Task: estimate the MACE-MPA-0 (machine-learned potential) result for FeIn3 in No. 136 (remark: without LO-TO splitting).
Answer: highest zone-center phonon 205 cm⁻¹

Q: What does vdW-DF2 give for NbCuNi6 in No. 65 ((001) biaxial strain, ε = -2%)?
A: The density of states within about 0.2 eV of the Fermi level is 0.917 states/eV per atom.